Bi4Cu4Se9 [Pnma]; r²SCAN; number of 6s electrons per bismuth atom in filled states 2.0; centroid of the occupied Bi 6s PDOS (E_VBM = 0) -10.97 eV; number of 6p electrons per bismuth atom in filled states 2.4; number of 3d electrons per copper atom in filled states 9.8; centroid of the occupied Cu 3d PDOS (E_VBM = 0) -2.11 eV; number of 4p electrons per selenium atom in filled states 4.6
Ti4Ru3Ir [Pmmm]; r²SCAN; Ti 3d contribution to N(EF) in states per eV per Ti atom 0.41; Ru 4d contribution to N(EF) in states per eV per Ru atom 0.14; Ir 5d contribution to N(EF) in states per eV per Ir atom 0.49